r2SCAN+rVV10 run on hydrogen-terminated silicon (110) with one Si-H bond per top-layer atom, etch step H2O2(g) → H2O (near the surface, with no covalent bond to it) + O (on the site's own Si and its neighbour H), with the surface's Si-H (the named bond) parted (the first reaction of H2O2 near the Si-H end group's bond of (*Si)(*SiH)2SiH), A_cell = 1.25 nm² (remark: not checked against measurements) finished: ΔE_ads prior to reaction (< 0 when bound) = -0.22 eV, ΔE (separated reactants → product) = -4.49 eV
LAK on r2SCAN geometries run on a-GaZnO (Ga:Zn = 1:5), O atom (bonded to 1 Ga and 3 Zn; 3.14 Å from the defect) at an O vacancy holding one H (charge -1; as H on metal; the missing O was bonded to 4 Zn; nearest metals Zn at 1.9 Å, Zn at 2.0 Å, Zn at 2.1 Å, Zn at 2.2 Å and Zn at 3.4 Å) (remark: such values missed their lab check; a learned potential made the glass; it may ionize in a larger cell; metals trap two of the electrons, and in HSE06 such forms are almost never as stable as charge +1) finished: ¹⁷O quadrupole coupling constant (C_Q) = 2.14 MHz
r2SCAN+rVV10 run on α-cristobalite SiO₂(101) with OSiMe3 and OH coverages of 2.4 and 2.4 nm⁻², C atom (in a molecule with no bond to the surface; bonded to 3 H and N; one of 8 alike) of intact adsorbed Zr(NMe2)4, coverage 0.61 × 10¹⁴ cm⁻² (remark: one of several forms of this termination) finished: shortest C-H bond distance = 1.09 Å, longest C–H bond length = 1.10 Å, d(C–N) = 1.44 Å, z coordinate relative to the highest non-hydrogen atom of the slab without adsorbate = 4.1 Å
r²SCAN run on interstitial W in porous organosilicate glass (SiCOH) (methyl:Si ratio 2:3), q = +1, average of the lowest-energy sites of the cells (remark: the glass is a bond-switching model) finished: Bader charge on the W atom = 1.70 e, total magnetization = 1.7 Bohr magnetons
r2SCAN+rVV10 run on amorphous GeSe2, reaction Se-Se + HCl → Se-Cl + H-Se of one molecule with one Se-Se bond, at one 2.34 Å bond picked for a low transition state and for a low product, with the attacked Se bonded to 1 Se and 1 Ge, and the leaving Se to 1 Se and 1 Ge at an angle of 101° to the bond, at the transition state (remark: a learned potential made the glass; other bonds change too; the highest of 2 saddles; the attacked bond doesn't fully break) finished: Bader charge on the attacked Se atom = 0.20 e, partial charge (Bader) on the leaving Se = -0.42 e, Bader charge on the Cl atom of the molecule = -0.42 e, net Bader charge on the transferring H = 0.04 e
LC-ωPBE-D3(BJ)/SMD//B3LYP-D4 run on aqueous oxidation of the Ge-Ge bond of Ge(OGeH3)(GeH3)2-GeH3 (a cluster model of germanium under its native oxide) by H2O2, +3 explicit H2O, 1 M etchant, 1-step oxidation (remark: this method missed its lab check; the change with temperature is unreliable; ωB97M-V's barriers for Ge and SiGe are far above those from measured etch rates) finished: log10 of the pseudo-first-order Eyring rate constant per bond in s⁻¹ at 80 °C and 1 mol/L etchant = -14.1
r2SCAN molecular dynamics run on uncovered (1̄11) face of HfO₂ in the monoclinic phase, one impact of a neutral 50 eV Kr atom, incidence along the surface normal, impact parameter 0.80 Å with respect to O at 1.2 Å depth and 1.59 Å with respect to Hf at 1.2 Å depth, surface temperature 0 K, depth counted downward from the top host atom (remark: one trajectory, not a mean) finished: r(projectile–nearest atom) at t = 1.2 fs = 3.80 Å, r(projectile–nearest atom) at t = 7.3 fs = 3.30 Å, r(projectile–nearest atom) at t = 13.3 fs = 2.87 Å, r(projectile–nearest atom) at t = 19.4 fs = 2.39 Å, r(projectile–nearest atom) at t = 25.7 fs = 1.89 Å, r(projectile–nearest atom) at t = 33 fs = 1.78 Å
binary-encounter-Bethe (BEB) theory on G0W0 levels//ωB97X-D3(BJ) run on gaseous GaCl3(SMe2), name: trichloro(dimethyl sulfide)gallium (remark: not checked against measurements) finished: kiz (Maxwellian, Te = 2 eV) = 4.4e-16 m³/s, kiz (Maxwellian, Te = 3 eV) = 4.2e-15 m³/s, kiz (Maxwellian, Te = 5 eV) = 3e-14 m³/s, kiz (Maxwellian, Te = 10 eV) = 1.6e-13 m³/s
HSE run on Ga1 P1, silicon-vacancy pair (Si_{Ga}–V_{Ga}), charge -1, spin 1/2, about C1 symmetry, nucleus: P with 3 Ga at 2.32 to 2.34 Å, 3.6 Å from the atom with the most spin finished: spin density integrated over the atom's Voronoi cell = 0.065 electrons, site-projected net spin of s character (PAW sphere) = 0.008 electrons, p-projected spin magnetization within the atom's PAW sphere = 0.034 electrons, Nd↑ − Nd↓ in the atom's PAW sphere = 0.001 electrons
r²SCAN run on Cu (Fm-3m), cleavage through a sheet of Si on Cu sites in the (100) plane, 3.92 Si per nm² or 1 per 4 primitive cells of the plane, neutral cell, cut between atomic planes 1.79 Å apart, with Si in the crystal before cleaving (remark: estimated from the stress that remains) finished: sheet-normal dilatation = 0.01 Å
ωB97M-V/SMD//B3LYP-D4 run on H₃PO₄-assisted hydrolysis of the Si-O bond of SiH₃-OH in aqueous solution, explicit solvation by 3 further H2O, 1 mol dm⁻³ etchant, by an associative mechanism (remark: this method missed its lab check) finished: Gibbs energy of activation at 25 °C taken as the largest increase from the reactants or any preceding minimum = 57.1 kJ mol⁻¹, log10 of the pseudo-first-order Eyring rate constant per bond in s⁻¹ at 25 °C and 1 mol/L etchant = 2.8, log_10 of the second-order transition-state theory rate constant per bond in M⁻¹ s⁻¹ (25 °C, dilute limit) = 2.8
DD-r2SCAN run on β-Ga₂O₃ (C2/m), beryllium-lithium pair (Be_{Ga}–Li_{Ga}), lowest-energy configuration for each charge state (remark: the supercell may bias an open shell's anisotropy; not checked against measurements) finished: rate of change of the formation energy with equibiaxial tensile strain in (001), charge -2, Fermi level at the top of the valence band = -8 meV/%, slope of defect formation energy vs. tensile strain, uniaxial stress along [100], charge -2, Fermi level at the valence band edge = -17 meV/%
r²SCAN run on amorphous In-Zn oxide (In:Zn = 1:3), O atom (bonded to 4 In; 3.36 Å from the defect) at interstitial H (charge -1; as H on metal; nearest metals Zn at 1.7 Å, In at 1.9 Å, Zn at 2.2 Å, In at 2.5 Å and Zn at 2.9 Å) (remark: not checked against measurements; a learned potential made the glass; usually not the lowest form at this charge; without the cell's charged background, about 0.2 eV higher per unit of positive charge; with the core hole its sign may differ) finished: initial-state ΔBE(O 1s) vs. the O mean in the defect-free film = 0.00 eV, initial-state O 1s core-level binding energy shift relative to the same atom in the defect-free structure = 0.00 eV
harmonic transition-state theory on r2SCAN+rVV10//rev-vdW-DF2 run on reaction Si2Cl6* → 2 SiCl3* on Ni/Si-terminated NiSi(111) precovered with 1.9 Me-amd per nm², 1.54 nm² cell, Me-amd: N,N'-dimethylacetamidinate (remark: the same calculation in rev-vdW-DF2 missed its lab check on clean surfaces' barriers; the search may have missed a lower arrangement of the layer; only an estimate, as no saddle converged; may be too fast, as any rise to the separated fragments isn't counted) finished: decadic logarithm of the forward rate coefficient in s⁻¹ at 200 °C = 3.4, decadic logarithm of the forward rate coefficient in s⁻¹ at 300 °C = 4.9, decadic logarithm of the forward rate coefficient in s⁻¹ at 400 °C = 6.0, log10 of the unblocked reaction probability per gas-surface encounter at 300 °C (no blocking by the layer) = -6.3
harmonic transition-state theory on rev-vdW-DF2 run on Ti(CH₃)Cl₃* → TiCl₃* + CH₃* on C54-TiSi₂(111) (Si-terminated) with 8.8 Si/nm² preadsorbed, slab cell with a surface area of 1.36 nm² (remark: this method missed its lab check on clean surfaces' barriers; may be too fast, as any rise to the separated fragments isn't counted) finished: decadic logarithm of the forward rate coefficient in s⁻¹ at 200 °C = 9.6, decadic logarithm of the forward rate coefficient in s⁻¹ at 300 °C = 10.0, decadic logarithm of the forward rate coefficient in s⁻¹ at 400 °C = 10.3, log10 of the fraction of gas-phase collisions with the surface that lead to reaction at 300 °C = -2.8
transition-state theory on r2SCAN+rVV10 run on single adatom of Nb at a step of type A (square microfacet) on Ag(111) (remark: this method missed its lab check on barriers; the adatom is metastable, as it's lower once it enters or rearranges the surface; the prefactor is assumed, and may be tenfold off) finished: interlayer mass-transport rate per path, exchange mechanism, downward, at 25 °C = 1.3e+10 s⁻¹, interlayer mass-transport rate per path, exchange mechanism, downward, at 100 °C = 3.1e+10 s⁻¹
one-shot HSE06 on r2SCAN+rVV10 orbitals and geometries run on a free-standing (011) film of 8 cation layers cut from polar orthorhombic (Pca21) Hf0.5Zr0.5O2, polar axis c, Hf and Zr in alternate planes, 1×2 cell, with 3 × (OH⁻ added on the positive face and H⁺ added on the negative face) per 75 Å² cell (remark: not checked against measurements; it may have no barrier to the lower form; sensitive to the arrangement of H; only metastable; the k-mesh can miss a band edge) finished: ionization energy (IE) of the surface toward which the polarization points = 7.00 eV, VBM depth below the vacuum level of the negative polar face = 7.18 eV, electron affinity of the positive polar surface = 1.88 eV, electron affinity χ of the negatively poled surface = 2.07 eV, theoretical band-gap energy (counting any surface states) = 5.11 eV
LAK run on Ti on Hf's site in a stack of monoclinic HfO2(010) between TiN(001) electrodes with 7.5 more O per nm², 10.7 Å from the electrode's outer plane at interface 2, in the monoclinic HfO2, at a site bonded to 7 O, 9.4×10¹³ per cm² (remark: one site in one model) finished: defect charge state in electronic equilibrium with the electrode = 0.00 e, number of electrons transferred from the defect to the electrode (Bader) = -0.01, charge state of the Ti atom by Bader charge partitioning = 2.40 e
LAK on r2SCAN geometries run on amorphous Ga-Zn oxide (Ga:Zn = 1:1), O atom (bonded to 2 Ga and 1 Zn; 3.90 Å from the defect) at interstitial H (charge -1; as H on metal; nearest metals Zn at 1.7 Å, Zn at 1.7 Å, Zn at 2.8 Å, Zn at 3.1 Å and Ga at 3.2 Å) (remark: such values missed their lab check; a learned potential made the glass; usually not the lowest form at this charge) finished: ¹⁷O quadrupole coupling constant (C_Q) = 3.67 MHz
ωB97M-V//ωB97X-D3(BJ) run on gaseous LaCp(SH), name: (cyclopentadienyl)(sulfanyl)lanthanum (remark: not checked against measurements) finished: EA (adiabatic) = 0.80 eV
r2SCAN+rVV10 run on vacancy-compensated Ba-doped Pca2₁ Hf₀.₅Zr₀.₅O₂, Ba on 3.12% of cation sites and vacancies on 1.56% of O sites, lattice-matched to the polar phase's (001) plane under -1% biaxial strain, own minimum-energy orientation, cation disorder from a single Zr₁₆Hf₁₅BaO₆₃ SQS (remark: not checked against measurements) finished: energy above the polar Pca2_1 film = 0.0 meV per formula unit
optB88-vdW//rev-vdW-DF2 run on the reaction CoCp(CO)2* → Co(CO)2* + (Cp)* on Si-terminated CoSi2(111) precovered with 8.1 H per nm², 1.49 nm² cell (remark: the same calculation in rev-vdW-DF2 missed its lab check on clean surfaces' barriers; the layer has a lower arrangement that the search missed; DFT didn't follow the whole path) finished: Ea from the adsorbed reactant = 0.70 eV, saddle-point energy with respect to the gaseous reactant = -0.90 eV
r²SCAN run on a-InGaZnO (In:Ga:Zn = 1:2:1), Ga atom (bonded to 5 O; 2.99 Å from the defect) at interstitial H (charge -1; as a hydroxyl; nearest metals In at 2.6 Å, In at 2.6 Å, Ga at 2.7 Å, Ga at 2.8 Å and Ga at 3.0 Å) (remark: not checked against measurements; a learned potential made the glass; metals trap two of the electrons, and in HSE06 such forms are almost never as stable as charge +1; includes a lasting rearrangement of the glass; without the cell's charged background, about 0.2 eV higher per unit of positive charge; with the core hole its sign may differ) finished: initial-state ΔBE(Ga 1s) vs. the Ga mean in the defect-free film = 0.04 eV, initial-state Ga 1s core-level binding energy shift relative to the same atom in the defect-free structure = 0.54 eV
HSE06 + transition-state theory with r2SCAN prefactors run on interstitial H in amorphous In2O3 (in cells of 150 atoms), averaged across samples (remark: a learned potential made the glass; the activation energy is too high, to judge by measurements on In-Ga-Zn oxides) finished: activation energy of the defect's diffusivity at charge +1, 100 to 400 °C = 1.27 eV
rev-vdW-DF2 run on CC(O)CC(CF₃)O* → CCCC(CF₃)O* + O* on θ-CuAl₂(101) (Al/Cu-terminated) (remark: not checked against measurements; the surface itself rearranges) finished: ΔE_rxn (species adsorbed separately) = -0.75 eV
rev-vdW-DF2 run on cyclo[C(CH₂C)CHCHCHCH]* on Ir(100) (remark: this method missed its lab check) finished: formation energy relative to CH₄(g) and H₂(g) = 4.69 eV
r2SCAN+rVV10 run on Sr:HfO₂, monoclinic P21/c, with Sr on 3.12% of cation sites, compensating V_O on 1.56% and uncompensated V_O on 1.56% of O sites, fully relaxed Hf₃₁SrO₆₂ supercell, one special quasi-random structure finished: ⟨Z*⟩ of Sr = 2.38 e, ⟨Z*⟩ of Hf = 5.07 e, ⟨Z*⟩ of O = -2.58 e
HSE run on rutile TiO₂ (P4₂/mnm), cobalt-on-titanium substitution, charge -2, spin 3/2, about D2h symmetry, nucleus: O with 3 Ti at 1.95 to 1.97 Å, 4.53 Å from the atom with the most spin, mean of 2 alike finished: oxygen-17 hyperfine interaction tensor eigenvalue closest to zero = -0.04 MHz, principal component of A(¹⁷O) with the second-largest magnitude = 0.05 MHz, ¹⁷O A-tensor eigenvalue of largest magnitude = -0.54 MHz, A_iso^core(¹⁷O) = -0.01 MHz
r²SCAN run on CoSi (P213), free-standing 1.77 nm thick (111) film, 28 atomic layers, unlike faces with the top one Co-terminated and cut 0.71 Å above the next Si layer, 300 K, current along [10-1], by projection on atomic spheres (remark: magnetic here, unlike the bulk, perhaps spuriously; functionals differ widely on its moments) finished: proportion of the total ballistic conductance G_bal in atomic plane 7 from the top (a plane of cobalt) = 8.4 %, proportion of the total ballistic conductance G_bal in atomic plane 8 from the top (a plane of silicon) = 0.1 %, proportion of the total ballistic conductance G_bal in atomic plane 9 from the top (a plane of cobalt) = 1.9 %, proportion of the total ballistic conductance G_bal in atomic plane 10 from the top (a plane of silicon) = 0.4 %, proportion of the total ballistic conductance G_bal in atomic plane 11 from the top (a plane of cobalt) = 5.9 %, proportion of the total ballistic conductance G_bal in atomic plane 12 from the top (a plane of silicon) = 0.1 %
PBE0-D4//rev-vdW-DF2 run on vaporization of solid CdI₂ to CdI₂(g), structure: layered, space group: P3m1, formula units per primitive cell: 10 (remark: the same calculation in rev-vdW-DF2 missed its lab check on differences between like compounds) finished: static-lattice sublimation energy = 161.4 kJ mol⁻¹, ΔH_sub(298 K) estimated as ΔE_static − 2RT = 156.5 kJ mol⁻¹, dispersion component (D4) of the static energy of sublimation = 88.1 kJ mol⁻¹
BEEF-vdW on rev-vdW-DF2 geometries run on clean Ni(111), ordered monolayer of the thiol C11H24S (R-SH → RS* + ½ H2, R = undecyl) (remark: not checked against measurements; a small difference, which magnifies errors) finished: differential reaction energy per molecule from 3.85 to 4.81 molecules/nm² (negative = favorable) = -1.6 eV, differential reaction energy per molecule from 4.81 to 5.50 molecules/nm² (negative = favorable) = -2.0 eV
rev-vdW-DF2 run on bond-breaking step CH₃OH* → CH₂OH* + hydrogen adatom on ruthenium (101̄5) with a preadsorbed CO density of 8.9 nm⁻², slab cell with a surface area of 1.35 nm² (remark: this method missed its lab check on clean surfaces' barriers; the barrier may be too high, as the path starts above the reactants' lowest state; the layer rearranges into a higher form than its reference, and a lower one may exist; the search may have missed a lower arrangement of the layer; any barrier to entering the layer is left out) finished: saddle-point energy with respect to the gaseous reactant = -0.17 eV